Calculated properties

- monoclinic HfO<sub>2</sub>, N<sub>O</sub> center, O site type: 3 × Hf at mean 2.08 Å, spin polarization 0 μB at q = +3 and 1 μB at q = +2, metastable minimum used for q = +3: r2SCAN (remark: one charge is never the lowest (negative U); a lower electronic state was found; one charge would lose its carrier to a band; from an extrapolated curve; such barriers missed their lab check, and real ones can be far lower) classical capture barrier from the configuration-coordinate curves (electron capture at charge +3) 2.43 eV